Computed values

Within r2SCAN+rVV10, RbAmGeS4 (P21) is found to have an effective mass of holes in the b direction of 1.9 mₑ and a hole effective mass along the a axis of 26 mₑ.
Within r2SCAN+rVV10, the silver aluminum telluride AgAlTe2 (Pmn2_1) is found to have a hole effective mass along the a axis of 0.20 mₑ, a m_h* (∥ c) of 0.93 mₑ and an effective mass of holes in the b direction of 2.0 mₑ.
Within r2SCAN+rVV10, the potassium neodymium promethium telluride K2NdPmTe4 (P2/m) is found to have an effective mass of holes in the b direction of 0.39 mₑ, a hole effective mass along the a axis of 0.39 mₑ and a hole effective mass perpendicular to the ab plane of 2.0 mₑ.
Within DFT-r2SCAN, the bismuth zirconium niobium oxide Bi3ZrNbO9 (P2_1) is found to have a hole effective mass along the a axis of 1.8 mₑ and an effective mass of holes in the b direction of 3.8 mₑ.
γ-Zr(H2PO4)(PO4)·2H2O was studied in r2SCAN+rVV10, where its effective mass of holes in the b direction equals 2.7 mₑ and its hole effective mass along the a axis equals 14 mₑ.
C6H12N2O3 (P-1) was studied in r2SCAN+rVV10, where its hole mass 21° off [111] equals 2.2 mₑ, its hole mass 9° off [10−1] equals 7.0 mₑ and its effective hole mass along a direction 12 degrees from the crystallographic b axis equals 22 mₑ.
Within r2SCAN+rVV10, Tl4Dy3BiS8 (R-3m) is found to have a hole effective mass m_h* in the (001) plane of 0.59 mₑ and a m_h* (∥ c) of 0.23 mₑ.
La2SrGeN4 (Cmcm) was studied in DFT-r2SCAN, where its hole effective mass along the a axis equals 1.1 mₑ, its m_h* (∥ c) equals 2.9 mₑ and its effective mass of holes in the b direction equals 9.8 mₑ.
Within DFT-r2SCAN, BiYO2F2 (P-4m2) is found to have a hole effective mass m_h* in the (001) plane of 4.0 mₑ and a m_h* (∥ c) of 0.76 mₑ.
the ruthenium iridium fluoride RuIrF6 (R-3) was studied in DFT-r2SCAN, where its hole effective mass m_h* in the (001) plane equals 7.5 mₑ and its m_h* (∥ c) equals 4.5 mₑ.
LiAtO3 (P6_3) was studied in DFT-r2SCAN, where its hole effective mass m_h* in the (001) plane equals 3.3 mₑ and its m_h* (∥ c) equals 5.1 mₑ.
Within r2SCAN+rVV10, the rubidium plutonium telluride RbPuTe2 (R-3m) is found to have a hole effective mass m_h* in the (001) plane of 0.25 mₑ and a m_h* (∥ c) of 2.5 mₑ.